Simulation summary

α-Al2O3 (space group R-3c), C on Al's site next to F on O's site, charge +3, C1 symmetry | DFT (r2SCAN) | average distance between the defect C atom and 3 neighboring O atoms: 1.298 Å | average distance between the defect F atom and 2 neighboring Al atoms: 1.864 Å | total spin magnetic moment: 1 μB
clean β2(2×4) reconstruction of InAs(001), reaction SiH4(g) → SiH3* + H* (dissociative adsorption) at the two atoms of one dimer (bare As and bare As), first-layer dimer, supercell area 2.96 nm² | r²SCAN+rVV10 (remark: this method missed its lab check on barriers) | energy barrier measured from the adsorbed state: 1.79 eV | ΔE‡ measured from the infinitely separated reactants: 1.46 eV | reverse barrier height E_b,rev: 1.25 eV | E_a,overall (largest energy increase from any state to a later one): 1.79 eV
pristine Ru(0001), loss peak (mostly the C-O stretch of CO bonded to W; the lower in wavenumber of 2 such) in the infrared difference spectrum (after less before, reacting groups only, field normal to the surface, 20 cm-1 line width) of the step W(CO)5* → W(CO)4* + CO* (earlier: W(CO)6 dissociates at its bond to CO), computational cell 1.0 nm² in area | r²SCAN+rVV10 (remark: such values missed their lab check in r2SCAN+rVV10; the product may have lower forms) | wave number (harmonic): 2032 cm⁻¹
diamond (Fd-3m) with Si on 0.781% of the C sites (1.4×10²¹ cm⁻³), periodic array of neutral dopants, at the undoped r2SCAN lattice, no spin-orbit coupling | HSE06 on r²SCAN geometries (remark: not checked against measurements) | shift of the lowest split CBM level upon doping: -0.069 eV | spectral weight of the lowest sublevel of the split CBM: 49 % | change in energy on doping of the second-lowest level arising from the conduction band edge splitting: 0.008 eV | spectral weight of the second-lowest level of the split conduction band edge: 49 %
amorphous phase of In-Ga-Zn-O with 1:3:6 cation stoichiometry, In atom (bonded to 5 O; to 6 O without the defect; 2.46 Å from the defect) at an O vacancy holding one H (charge +1; as H on metal; the missing O was bonded to 3 In and 1 Zn; nearest metals In at 2.2 Å, In at 2.5 Å, Zn at 2.5 Å, In at 2.5 Å and In at 3.0 Å) | HSE06 on r²SCAN geometries (remark: such values missed their lab check, which had only other elements; a learned potential made the glass) | C_Q(¹¹⁵In): -224 MHz
indium gallium oxide (amorphous, 1 In per 2 Ga), O atom (bonded to 2 In and 1 Ga; 3.51 Å from the defect) at an O vacancy (charge 0; the missing O was bonded to 2 In and 2 Ga; nearest metals In at 1.8 Å, Ga at 2.1 Å, Ga at 2.1 Å, In at 2.6 Å and Ga at 3.3 Å) | DFT (r2SCAN) (remark: such values missed their lab check; a learned potential made the glass) | ¹⁷O quadrupolar coupling constant C_Q: 5.29 MHz | asymmetry parameter η of the electric field gradient tensor: 0.22
β-Si3N4 (space group P63/m), O on N's site next to a vacancy of N, on the N site with 3 Si neighbours at a mean 1.73 Å and the N site with 3 Si neighbours at a mean 1.74 Å, net spin 0 μB at charge 0 and 1 μB at charge -1, in a metastable form at charge 0 | HSE06 + one-dimensional multiphonon theory (remark: from an extrapolated curve; such values missed their lab check badly, and real capture can be far faster) | direct MPE electron capture cross section at 300 K (initial charge 0): 6.4e-19 cm² | direct MPE electron capture cross section at 150 K (initial charge 0): 3.9e-19 cm² | direct MPE electron capture cross section at 450 K (initial charge 0): 1.2e-18 cm² | electron capture coefficient C_n at 300 K by direct multiphonon capture, initial charge state 0: 8.9e-12 cm³/s | apparent activation energy for thermally activated electron capture, from σ_n(T) near 300 K, capture at charge 0: 0.03 eV
amorphous phase of In-Ga-Zn-O with 2:1:2 cation stoichiometry, Zn atom (bonded to 4 O; 3.21 Å from the defect) at an O vacancy (charge 0; the missing O was bonded to 2 In and 1 Zn; nearest metals In at 1.9 Å, Zn at 2.3 Å, Zn at 2.6 Å, In at 2.7 Å and Zn at 3.2 Å) | LAK on r²SCAN geometries (remark: such values missed their lab check; a learned potential made the glass; it may ionize in a larger cell) | QCC C_Q for Zn-67: -24.9 MHz
cubic Sc2O3 (space group Ia-3), Pt migration by the interstitial mechanism, path: the lowest for long-range travel, charge +2 | DFT-PBEsol (remark: a rival form or path lies close; not checked against measurements) | pressure derivative of the migration barrier, dE_m/dP: 6.0 Å³ | lowest slope of migration energy vs. tensile biaxial strain in the (001) plane among hop orientations: -146 meV/% | strain derivative of the migration barrier for biaxial strain in the (001) plane (tensile positive), maximum over orientations: -28 meV/% | minimum strain derivative of the migration barrier over orientations, uniaxial stress along [110] (tensile strain positive): -110 meV/% | largest (most positive) strain coefficient of the migration energy among orientations, under uniaxial tension along [110]: 77 meV/%
cubic diamond (C), substitutional germanium atom neighboring a substitutional oxygen atom (Ge_C–O_C), charge -1, spin 1/2, about C1 symmetry, nucleus: C with 4 C at 1.52 to 1.55 Å, 2.29 Å from the atom with the most spin | r²SCAN on HSE06 geometries | Voronoi spin population of the atom: 0.046 electrons
an antiparallel bilayer of GaSe-type AlSe in AbbA AccA stacking, sites lettered from the bottom, anions in capitals | HSE06-D3(BJ) on r²SCAN+rVV10 geometries (remark: not checked against measurements; sensitive to the layer spacing, which this method didn't relax) | total energy relative to AbbA BaaB stacking: 89.51 meV per unit cell
reconstructed NH2-bearing α-cristobalite SiO2(101) carrying 1.2 adsorbed HF per nm², reaction HF(g) → HF(surface, split or whole), periodic surface cell, 1.63 nm² in area | RPBE//r²SCAN+rVV10 (remark: not checked against measurements; the surface is metastable, as it has a lower form) | avg. reaction energy, zero to current coverage: -1.03 eV | ΔE_r averaged over the coverage interval starting at 0.6 nm⁻² and ending at this coverage: -1.02 eV